Computed values

An ordered alloy with Re substituting for 1 of 16 W atoms in tungsten (Im-3m, #229) (neutral W15Re cell of symmetry Pm-3m, in tension along [100], other stresses relaxed) was studied in DFT (r2SCAN), where its elastic strain energy per atom under a tensile strain of 1% equals 2.0 meV/atom, its elastic strain energy per atom under a tensile strain of 2.5% equals 12.2 meV/atom, its elastic strain energy per atom under a tensile strain of 5% equals 46.6 meV/atom, its elastic strain energy per atom under a tensile strain of 7.5% equals 98.9 meV/atom, its elastic strain energy per atom under a tensile strain of 10% equals 163.2 meV/atom and its elastic strain energy per atom under a tensile strain of 12.5% equals 233.1 meV/atom.
Within HSE06 on r²SCAN geometries, an extra Rh atom in amorphous Al3O3N (charge +3, Fermi level at mid-gap, mean over cells' lowest sites) (remark: not checked against measurements; a learned potential made the glass; the glass settled further in some cells) is found to have a dissolution energy with respect to a free Rh atom of -0.01 eV.